Computed values

Within HSE06, of the electrons alone, at long wavelengths, TiHf<sub>7</sub>O<sub>16</sub> (P-1, no. 2) is found to have a linear birefringence of 0.075 and a refraction index of 2.109.
CrLa<sub>2</sub>O<sub>6</sub> (C2/c, no. 15) was studied in HSE06, of the electrons alone, at long wavelengths, where its linear birefringence equals 0.045 and its refraction index equals 2.028.